| Crystal | Symmetry | System | Theory | Remark | Result |
|---|---|---|---|---|---|
| AgNiB2Cl8 | P-3m1 | - | MGGAC | - | spin polarisation near the Fermi level -99.98 %; maximum spin magnetic moment on a single atom 0.962 μB |
| cesium potassium titanium fluoride Cs2KTiF6 | Fm-3m | biaxially strained by -0.75% in the (111) plane | DFT-r2SCAN | - | spin polarisation near the Fermi level 100 %; maximum spin magnetic moment on a single atom 0.902 μB; mean biaxial stress (tension positive) -0.348 GPa |
| barium iridium scandium oxide Ba2IrScO6 | P4/mmm | ordering with P4/mmm symmetry, 67% of pairs unlike | DFT-r2SCAN | doubtful | spin polarisation near the Fermi level -57.28 % |
| tungsten titanium oxide WTi3O8 | Immm | - | DFT-PBEsol | - | spin polarisation near the Fermi level 13.49 %; maximum spin magnetic moment on a single atom 0.314 μB |
| manganese gallium selenide Mn2Ga2Se5 | P-3m1 | - | rVV10 | not the ground state; doubtful | spin polarisation near the Fermi level -4.53 % |
| gallium cobalt fluoride GaCoF6 | R-3 | uniaxially strained by +1.5% along [0001] | DFT-r2SCAN | - | spin polarisation near the Fermi level -100 %; maximum spin magnetic moment on a single atom 3.246 μB; strain energy per atom 0.794 meV/atom; uniaxial stress (tension positive) 1.475 GPa |
| manganese selenide Mn3Se4 | Fd-3m | - | DFT-r2SCAN | not the ground state | spin polarisation near the Fermi level 99.97 %; G_H 16.54 GPa; Hill Young's modulus E_H 45.83 GPa; elastic stiffness constant C11 76.76 GPa; elastic stiffness constant C12 61.79 GPa; elastic stiffness constant C44 27.90 GPa |
| Mn6NiBi2 | P-62m | - | optB88-vdW | doubtful | spin polarisation near the Fermi level 32.09 % |
| Hf-V-Al compound Hf2VAl | P4/mmm | - | DFT-r2SCAN | - | spin polarisation near the Fermi level -67.83 %; maximum spin magnetic moment on a single atom 1.792 μB |
| potassium rhenium fluoride KReF6 | R-3m | - | DFT-r2SCAN | - | spin polarisation near the Fermi level 100 %; maximum spin magnetic moment on a single atom 1.689 μB |
| Hf2VS6 | R-3 | at 2 GPa | LDA (VWN) | - | spin polarisation near the Fermi level 90.34 %; maximum spin magnetic moment on a single atom 0.932 μB |
| Mn-Fe-Ni-Ga compound MnFeNi4Ga2 | P4/mmm | - | AM05 | - | spin polarisation near the Fermi level -53.99 %; maximum spin magnetic moment on a single atom 3.283 μB |